{"compound": "gas-phase reaction [Ag(NEt2)]2 → 2 Ag(NEt2)", "method": "a collision-limit estimate on ωB97M(2)//PBE0-D3(BJ)", "remark": "not checked against measurements", "upper limit of log10 k∞ (k∞ in s⁻¹) at 200 °C": -3.5, "upper limit of log10 k∞ (k∞ in s⁻¹) at 300 °C": 0.6, "upper limit of log10 k∞ (k∞ in s⁻¹) at 400 °C": 3.6}
{"compound": "gas-phase reaction RhCl3 → RhCl2 + Cl", "method": "a collision-limit estimate on ωB97M-V//PBE0-D3(BJ)", "remark": "not checked against measurements; unsure, as CCSD(T) disagrees; a ground state's spin is unsure", "upper limit of log10 k∞ (k∞ in s⁻¹) at 200 °C": -4.8, "upper limit of log10 k∞ (k∞ in s⁻¹) at 300 °C": -1.1, "upper limit of log10 k∞ (k∞ in s⁻¹) at 400 °C": 1.4}
{"compound": "gas-phase reaction P(tBu)Cl2 → PCl2 + tBu", "method": "a collision-limit estimate on r²SCAN-D4//PBE0-D3(BJ)", "remark": "not checked against measurements", "upper limit of log10 k∞ (k∞ in s⁻¹) at 200 °C": -5.6, "upper limit of log10 k∞ (k∞ in s⁻¹) at 300 °C": -1.1, "upper limit of log10 k∞ (k∞ in s⁻¹) at 400 °C": 2.0}
{"compound": "gas-phase reaction HfCl3(acac) → HfCl3 + acac", "system": "acac: acetylacetonato", "method": "a collision-limit estimate on ωB97M(2)//PBE0-D3(BJ)", "remark": "not checked against measurements", "upper limit of log10 k∞ (k∞ in s⁻¹) at 200 °C": -38.8, "upper limit of log10 k∞ (k∞ in s⁻¹) at 300 °C": -28.5, "upper limit of log10 k∞ (k∞ in s⁻¹) at 400 °C": -21.3}
{"compound": "gas-phase reaction TiCl3I → TiCl3 + I", "method": "a collision-limit estimate on r²SCAN-D4//PBE0-D3(BJ)", "remark": "not checked against measurements", "upper limit of log10 k∞ (k∞ in s⁻¹) at 200 °C": -11.5, "upper limit of log10 k∞ (k∞ in s⁻¹) at 300 °C": -6.6, "upper limit of log10 k∞ (k∞ in s⁻¹) at 400 °C": -3.2}
{"compound": "gas-phase reaction MoF5(OiPr) → MoF5 + OiPr", "method": "a collision-limit estimate on ωB97M-V//PBE0-D3(BJ)", "remark": "not checked against measurements; unsure, as CCSD(T) disagrees", "upper limit of log10 k∞ (k∞ in s⁻¹) at 200 °C": -8.1, "upper limit of log10 k∞ (k∞ in s⁻¹) at 300 °C": -3.2, "upper limit of log10 k∞ (k∞ in s⁻¹) at 400 °C": 0.2}
{"compound": "gas-phase reaction ZnMe(hmds) → ZnMe + hmds", "system": "hmds: bis(trimethylsilyl)amido", "method": "a collision-limit estimate on PBE0-D3(BJ)", "remark": "not checked against measurements", "upper limit of log10 k∞ (k∞ in s⁻¹) at 200 °C": -22.6, "upper limit of log10 k∞ (k∞ in s⁻¹) at 300 °C": -15.2, "upper limit of log10 k∞ (k∞ in s⁻¹) at 400 °C": -10.1}
{"compound": "gas-phase reaction SiH3(NsBu2) → SiH2(NsBu2) + H", "method": "a collision-limit estimate on PBE0-D3(BJ)", "remark": "not checked against measurements", "upper limit of log10 k∞ (k∞ in s⁻¹) at 200 °C": -22.0, "upper limit of log10 k∞ (k∞ in s⁻¹) at 300 °C": -15.2, "upper limit of log10 k∞ (k∞ in s⁻¹) at 400 °C": -10.4}
{"compound": "the gas-phase reaction TaF5(OH2) → TaF5 + H2O", "method": "a collision-limit estimate on ωB97M-V//PBE0-D3(BJ)", "remark": "not checked against measurements", "upper limit of log10 k∞ (k∞ in s⁻¹) at 200 °C": 6.9, "upper limit of log10 k∞ (k∞ in s⁻¹) at 300 °C": 8.5, "upper limit of log10 k∞ (k∞ in s⁻¹) at 400 °C": 9.6}
{"compound": "the gas-phase reaction Si(NiPr2)(OMe)3 → Si(OMe)3 + NiPr2", "method": "a collision-limit estimate on CCSD(T)//PBE0-D3(BJ)", "remark": "not checked against measurements", "upper limit of log10 k∞ (k∞ in s⁻¹) at 200 °C": -26.2, "upper limit of log10 k∞ (k∞ in s⁻¹) at 300 °C": -18.0, "upper limit of log10 k∞ (k∞ in s⁻¹) at 400 °C": -12.3}
{"compound": "the gas-phase reaction TaH4 → TaH3 + H", "method": "a collision-limit estimate on ωB97M(2)//PBE0-D3(BJ)", "remark": "not checked against measurements; spin-orbit coupling is treated only roughly", "upper limit of log10 k∞ (k∞ in s⁻¹) at 200 °C": -16.7, "upper limit of log10 k∞ (k∞ in s⁻¹) at 300 °C": -10.9, "upper limit of log10 k∞ (k∞ in s⁻¹) at 400 °C": -6.8}
{"compound": "gas-phase reaction Ti(C5Me5)F3 → Ti(C5Me5)F2 + F", "method": "a collision-limit estimate on CCSD(T)//PBE0-D3(BJ)", "remark": "not checked against measurements", "upper limit of log10 k∞ (k∞ in s⁻¹) at 200 °C": -42.1, "upper limit of log10 k∞ (k∞ in s⁻¹) at 300 °C": -31.7, "upper limit of log10 k∞ (k∞ in s⁻¹) at 400 °C": -24.4}
{"compound": "the gas-phase reaction [Mg(NEt2)2]2 → 2 Mg(NEt2)2", "method": "a collision-limit estimate on r²SCAN-D4//PBE0-D3(BJ)", "remark": "not checked against measurements", "upper limit of log10 k∞ (k∞ in s⁻¹) at 200 °C": -3.3, "upper limit of log10 k∞ (k∞ in s⁻¹) at 300 °C": 0.9, "upper limit of log10 k∞ (k∞ in s⁻¹) at 400 °C": 3.9}
{"compound": "gas-phase reaction YCp2(NEtMe) → YCp2 + NEtMe", "method": "a collision-limit estimate on ωB97M(2)//PBE0-D3(BJ)", "remark": "not checked against measurements", "upper limit of log10 k∞ (k∞ in s⁻¹) at 200 °C": -18.2, "upper limit of log10 k∞ (k∞ in s⁻¹) at 300 °C": -11.4, "upper limit of log10 k∞ (k∞ in s⁻¹) at 400 °C": -6.7}
{"compound": "gas-phase reaction SbH2(OH) → SbH2 + OH", "method": "a collision-limit estimate on PBE0-D3(BJ)", "remark": "not checked against measurements", "upper limit of log10 k∞ (k∞ in s⁻¹) at 200 °C": -16.6, "upper limit of log10 k∞ (k∞ in s⁻¹) at 300 °C": -10.7, "upper limit of log10 k∞ (k∞ in s⁻¹) at 400 °C": -6.5}
{"compound": "gas-phase reaction [In(NMe2)]2 → 2 In(NMe2)", "method": "a collision-limit estimate on r²SCAN-D4//PBE0-D3(BJ)", "remark": "not checked against measurements", "upper limit of log10 k∞ (k∞ in s⁻¹) at 200 °C": 5.7, "upper limit of log10 k∞ (k∞ in s⁻¹) at 300 °C": 7.9, "upper limit of log10 k∞ (k∞ in s⁻¹) at 400 °C": 9.5}
{"compound": "gas-phase reaction SnCl4(SMe2) → SnCl4 + Me2S", "method": "a collision-limit estimate on ωB97M-V//PBE0-D3(BJ)", "remark": "not checked against measurements", "upper limit of log10 k∞ (k∞ in s⁻¹) at 200 °C": 12.7}
{"compound": "the gas-phase reaction W(OiPr)5 → W(OiPr)4 + OiPr", "method": "a collision-limit estimate on ωB97M(2)//PBE0-D3(BJ)", "remark": "not checked against measurements", "upper limit of log10 k∞ (k∞ in s⁻¹) at 200 °C": -16.8, "upper limit of log10 k∞ (k∞ in s⁻¹) at 300 °C": -10.4, "upper limit of log10 k∞ (k∞ in s⁻¹) at 400 °C": -5.9}
{"compound": "gas-phase reaction GaCl2(OSiMe3) → GaCl2 + OSiMe3", "method": "a collision-limit estimate on r²SCAN-D4//PBE0-D3(BJ)", "remark": "not checked against measurements", "upper limit of log10 k∞ (k∞ in s⁻¹) at 200 °C": -25.3, "upper limit of log10 k∞ (k∞ in s⁻¹) at 300 °C": -17.5, "upper limit of log10 k∞ (k∞ in s⁻¹) at 400 °C": -11.9}
{"compound": "gas-phase reaction NCl → N + Cl", "method": "a collision-limit estimate on PBE0-D3(BJ)", "remark": "not checked against measurements", "upper limit of log10 k∞ (k∞ in s⁻¹) at 200 °C": -17.3, "upper limit of log10 k∞ (k∞ in s⁻¹) at 300 °C": -11.7, "upper limit of log10 k∞ (k∞ in s⁻¹) at 400 °C": -7.7}
{"compound": "gas-phase reaction InMe2Br → InMeBr + Me", "method": "a collision-limit estimate on ωB97M-V//PBE0-D3(BJ)", "remark": "not checked against measurements", "upper limit of log10 k∞ (k∞ in s⁻¹) at 200 °C": -10.8, "upper limit of log10 k∞ (k∞ in s⁻¹) at 300 °C": -5.7, "upper limit of log10 k∞ (k∞ in s⁻¹) at 400 °C": -2.2}
{"compound": "gas-phase reaction Ta(OH)3 → Ta(OH)2 + OH", "method": "a collision-limit estimate on ωB97M(2)//PBE0-D3(BJ)", "remark": "not checked against measurements; a ground state's spin is unsure", "upper limit of log10 k∞ (k∞ in s⁻¹) at 200 °C": -40.4, "upper limit of log10 k∞ (k∞ in s⁻¹) at 300 °C": -30.5, "upper limit of log10 k∞ (k∞ in s⁻¹) at 400 °C": -23.5}
{"compound": "gas-phase reaction BiH2(NEtMe) → BiH2 + NEtMe", "method": "a collision-limit estimate on CCSD(T)//PBE0-D3(BJ)", "remark": "not checked against measurements", "upper limit of log10 k∞ (k∞ in s⁻¹) at 200 °C": 0.1, "upper limit of log10 k∞ (k∞ in s⁻¹) at 300 °C": 3.3, "upper limit of log10 k∞ (k∞ in s⁻¹) at 400 °C": 5.5}
{"compound": "gas-phase reaction Si(GeH3)(NMe2)3 → Si(NMe2)3 + GeH3", "method": "a collision-limit estimate on CCSD(T)//PBE0-D3(BJ)", "remark": "not checked against measurements", "upper limit of log10 k∞ (k∞ in s⁻¹) at 200 °C": -15.8, "upper limit of log10 k∞ (k∞ in s⁻¹) at 300 °C": -9.7, "upper limit of log10 k∞ (k∞ in s⁻¹) at 400 °C": -5.4}
{"compound": "gas-phase reaction AlPhCl2 → AlCl2 + Ph", "method": "a collision-limit estimate on PBE0-D3(BJ)", "remark": "not checked against measurements", "upper limit of log10 k∞ (k∞ in s⁻¹) at 200 °C": -22.1, "upper limit of log10 k∞ (k∞ in s⁻¹) at 300 °C": -14.8, "upper limit of log10 k∞ (k∞ in s⁻¹) at 400 °C": -9.7}
{"compound": "the gas-phase reaction TaHF4 → TaHF3 + F", "method": "a collision-limit estimate on ωB97M-V//PBE0-D3(BJ)", "remark": "not checked against measurements", "upper limit of log10 k∞ (k∞ in s⁻¹) at 200 °C": -46.0, "upper limit of log10 k∞ (k∞ in s⁻¹) at 300 °C": -34.8, "upper limit of log10 k∞ (k∞ in s⁻¹) at 400 °C": -27.0}
{"compound": "the gas-phase reaction AlCl → Al + Cl", "method": "a collision-limit estimate on PBE0-D3(BJ)", "remark": "not checked against measurements", "upper limit of log10 k∞ (k∞ in s⁻¹) at 200 °C": -39.6, "upper limit of log10 k∞ (k∞ in s⁻¹) at 300 °C": -30.0, "upper limit of log10 k∞ (k∞ in s⁻¹) at 400 °C": -23.3}
{"compound": "the gas-phase reaction S(OH) → S + OH", "method": "a collision-limit estimate on PBE0-D3(BJ)", "remark": "not checked against measurements", "upper limit of log10 k∞ (k∞ in s⁻¹) at 200 °C": -19.7, "upper limit of log10 k∞ (k∞ in s⁻¹) at 300 °C": -13.5, "upper limit of log10 k∞ (k∞ in s⁻¹) at 400 °C": -9.1}
{"compound": "gas-phase reaction InMe3(NMe3) → InMe3 + NMe3", "method": "a collision-limit estimate on ωB97M-V//PBE0-D3(BJ)", "remark": "not checked against measurements", "upper limit of log10 k∞ (k∞ in s⁻¹) at 200 °C": 9.4, "upper limit of log10 k∞ (k∞ in s⁻¹) at 300 °C": 10.9, "upper limit of log10 k∞ (k∞ in s⁻¹) at 400 °C": 12.0}
{"compound": "the gas-phase reaction SbH2(NCO) → SbH2 + NCO", "method": "a collision-limit estimate on CCSD(T)//PBE0-D3(BJ)", "remark": "not checked against measurements", "upper limit of log10 k∞ (k∞ in s⁻¹) at 200 °C": -16.3, "upper limit of log10 k∞ (k∞ in s⁻¹) at 300 °C": -10.3, "upper limit of log10 k∞ (k∞ in s⁻¹) at 400 °C": -6.2}
{"compound": "gas-phase reaction Pt(tfac)2 → Pt(tfac) + tfac", "system": "tfac: trifluoroacetylacetonato", "method": "a collision-limit estimate on r²SCAN-D4//PBE0-D3(BJ)", "remark": "not checked against measurements", "upper limit of log10 k∞ (k∞ in s⁻¹) at 200 °C": -30.9, "upper limit of log10 k∞ (k∞ in s⁻¹) at 300 °C": -21.6, "upper limit of log10 k∞ (k∞ in s⁻¹) at 400 °C": -15.0}
{"compound": "gas-phase reaction Fe(OAc)3 → Fe(OAc)2 + OAc", "method": "a collision-limit estimate on ωB97M(2)//PBE0-D3(BJ)", "remark": "not checked against measurements", "upper limit of log10 k∞ (k∞ in s⁻¹) at 200 °C": -11.2, "upper limit of log10 k∞ (k∞ in s⁻¹) at 300 °C": -5.9, "upper limit of log10 k∞ (k∞ in s⁻¹) at 400 °C": -2.1}